Simulation summary

Formula & System & Functional & Remark & Result \\
\hline
gas-phase protolysis V(N(CH₃)₂)4 + CH₃OH → V(N(CH₃)₂)3(CH₃O) + HN(CH₃)₂ & - & ωB97X-D3(BJ) & - & V-N distance (reacting bond in the first reactant) 1.85 Å; V-N Mayer bond order (reacting bond in the first reactant) 0.95; Hirshfeld charge on the V in the first reactant 0.43 e; H-O distance (reacting bond in the second reactant) 0.96 Å; H-O Mayer bond order (reacting bond in the second reactant) 0.98 \\
gaseous V(NtBu)H3⁺ & doublet, rearranged, cation of: (tert-butylimido)trihydridovanadium & ωB97X-D3(BJ) & lacks the spin-orbit correction & V-N distance 1.800 Å; shortest V-H distance 1.932 Å \\